With r2SCAN+rVV10, harmonic, we obtain for BiGaO3 (Cm, no. 8) a r2SCAN wavenumber of the lowest Γ-point optical phonon (negative when imaginary) of 81 cm-1, a highest Γ-point phonon frequency without LO-TO splitting (r2SCAN) of 655 cm-1, an ω_min at cell-doubling q-points (r2SCAN, negative if imaginary) of -35 cm-1, a r²SCAN minimum phonon frequency (negative if imaginary, otherwise set to 0) of -35 cm-1 and a highest phonon frequency calculated with r2SCAN of 735 cm-1.
Calculations on Mn3ClF (P3m1, no. 156) with r²SCAN yield a calculated density of 4.23 g/cm³, an E_hull (compound itself excluded from the hull) of 280 meV per atom, an E_coh per atom of 3.45 eV atom⁻¹ and a DOS at EF of 0.28 per eV per atom.